Calculated properties

(101) surface of α-cristobalite SiO$_{2}$ with 4.9 Q³ silanols/nm², band of the O-H stretch of hydrogen-bonded OH bonded to Si (one mode per cell) at the reacting site after the step O-Mo(NMe2)3* → O-MoH(NMe2)2* + MeN=CH2 (earlier: Mo(NMe2)4 binds at O-H and loses NMe2 as HNMe2), A$_{cell}$ = 1.6 nm²
functional: r2SCAN+rVV10
remark: not checked against measurements; the product may have lower forms
infrared intensity I$_{⊥}$ (per cell, field perpendicular to the surface plane): 240 km/mol

Hf(CH3O)(MeCp)2(NH2) adsorbed on Hf/N-terminated HfN(100)
functional: rev-vdW-DF2
q$_{ads}$ (Bader): -0.77 e
ΔWF on adsorption, 1.54 nm² per adsorbate: -0.20 eV
highest-frequency harmonic mode of the adsorbate: 3419 1/cm